First-principles data

| Formula | Symmetry | System | Functional | Remark | Result |
|---|---|---|---|---|---|
| BrCsO6Ti | P312, no. 149 | - | PBEsol | - | mean atomic volume 16.3 A^3/atom |
| In2PbS2Te2 | R3m, no. 160 | - | rVV10 | - | D_calc 6.272 g/cm^3; average nearest-neighbor distance 2.883 Å; a-axis lattice constant 4.145 Å; lattice parameter c 40.36 Å; ⟨d⟩ from the Pb site to its 6 NNs 3.190 Å |
| RbPdH3 | P63/mmc | - | MGGAC | - | computed band gap 0.00 eV |
| Al2CuPt3Y2 | P3m1, no. 156 | - | PBEsol | - | computed band gap 0.00 eV |
| Au3NbS3Te | R3m | - | r2SCAN | - | conduction-band effective mass 0.28 m₀ |
| AgCl6Na2Y | R3, no. 146 | on the lattice of KNa2YCl6 | TASK | - | computed band gap 5.57 eV |
| Hf3P4ScTi4 | I4mm, no. 107 | - | HSE06 | - | mean atomic volume 16.0 A^3/atom |
| NaCa2AgBr6 | R3 | - | PET-OMat-S (machine-learned potential) | - | VRH shear modulus G 7.93 GPa; aggregate Young's modulus Y (VRH) 21.45 GPa; stiffness matrix element C11 33.95 GPa; stiffness matrix element C12 18.67 GPa; stiffness matrix element C13 19.42 GPa; stiffness matrix element C33 34.56 GPa |
| BiInO3 (bismuth indate) | R-3, no. 148 | - | rev-vdW-DF2 | - | computed band gap 1.72 eV |
| zinc-blende ZnS | - | +3% uniaxial strain along [110] | PET-MAD-S 1.6 (machine-learned potential) | - | E_strain 4.589 meV atom⁻¹; uniaxial stress (tension positive) 2.602 GPa |
| KAuS2 | P4/mbm | - | r2SCAN+D3(BJ) | doubtful: it includes the strain energy of another functional's geometry | formation energy per atom -0.74 eV per atom |
| NaCoF6 | R-3 | - | PBEsol | - | bulk modulus B 10 GPa |
| AcClS | F-43m, no. 216 | -1% biaxial strain in the (111) plane | r2SCAN | - | static relative permittivity 11.7 |
| LaLuSbBi | Cm | - | AM05 | - | density of electronic states g(E) within roughly 0.4 eV on either side of the Fermi level 0.191 states/eV per atom |
| Hf2InC (hafnium indium carbide) | R3m, no. 160 | - | PBEsol | without LO-TO splitting | highest Γ-point phonon frequency 614 1/cm |
| Al2AsIn2N3 | Pm, no. 6 | -2% biaxial strain in the (001) plane | PBEsol | - | mean atomic volume 14.9 A^3/atom |
| Al4TaY | F-43m, no. 216 | - | rev-vdW-DF2 | - | density of electronic states g(E) within roughly 0.2 eV on either side of the Fermi level 0.310 states/eV per atom |
| Mn2OsSi | F-43m | - | PBEsol | not the ground state | formation energy per atom -0.33 eV per atom |
| ordered InP0.75Sb0.25 | Amm2, no. 38 | - | PET-MAD-S 1.6 (machine-learned potential) | without LO-TO splitting | highest Γ-point phonon frequency 307 1/cm |
| Ba2AlTaO6 | Fm-3m | - | PBEsol | - | wavenumber of the lowest-lying optical phonon at the Brillouin zone centre (negative if imaginary) 135.2 1/cm; orientationally averaged electronic relative permittivity ε_r,∞ 4.716; mean long-wavelength refractive index 2.172; optical birefringence (extraordinary minus ordinary) 0.000 |
| COTi4 | P2/m, no. 10 | - | PBEsol | - | mean atomic volume 12.3 A^3/atom |
| BrCsF2 | P6_3/mmc, no. 194 | - | PBEsol | without LO-TO splitting | highest Γ-point phonon frequency 502 1/cm |
| ordered BaTeSe0.5S1.5 | Fmm2, no. 42 | - | PBEsol | - | mean atomic volume 28.0 A^3/atom |
| AsBSi2 | I-42d, no. 122 | at 4.5 GPa | r2SCAN | - | wavenumber of the lowest-lying optical phonon at the Brillouin zone centre (negative if imaginary) 156.2 1/cm |
| Ruddlesden–Popper antiperovskite Br3Li7O2 | - | - | MACE-MPA-0 (machine-learned potential) | - | formation energy per atom -1.78 eV per atom |
| ordered KAgSe0.5Te0.5 | P-6m2, no. 187 | - | HSE06 | - | computed band gap 0.77 eV |
| P3Ta2 | P-6m2, no. 187 | - | LDA | - | density of electronic states g(E) within roughly 0.2 eV on either side of the Fermi level 0.654 states/eV per atom |
| ordered YRuGe0.5Si0.5 | P4mm, no. 99 | at 4 GPa | PBEsol+DMFT | - | computed band gap 0.00 eV |
| AtCa2O6Rb | R-3, no. 148 | on the lattice of RbSr2O6At | EV93 | - | orientationally averaged electronic relative permittivity ε_r,∞ 3.376; mean long-wavelength refractive index 1.837 |
| Ca2CoO2Se2Zn | P3m1, no. 156 | - | HSE06 | not the ground state; without LO-TO splitting | highest Γ-point phonon frequency 631 1/cm |
| CaMgO6WY | Cm, no. 8 | - | HSE06 | - | density of electronic states g(E) within roughly 0.2 eV on either side of the Fermi level 0.237 states/eV per atom |
| Co3IrPt8 | C2/m, no. 12 | - | HISS | - | net spin moment 0.80 μB per atom |